Task: estimate the r²SCAN result for monoclinic ZnCdMg<sub>2</sub>Se<sub>4</sub> [Cm].
Answer: average nearest-neighbor distance at the 4-coordinate Se site 2.567 Å

Task: estimate the r²SCAN result for monoclinic scandium(III) selenide [C2/c].
Answer: average nearest-neighbor distance at the 4-coordinate Se site 2.704 Å

Q: What does r²SCAN give for monoclinic ordered Hg<sub>0.5</sub>Cd<sub>0.5</sub>Se [Cm]?
A: The average nearest-neighbor distance at the 4-coordinate Se site is 2.667 Å.

Task: estimate the r²SCAN result for CdHg2In3Sb3Se3 [Cm].
Answer: average nearest-neighbor distance at the 4-coordinate Se site 2.746 Å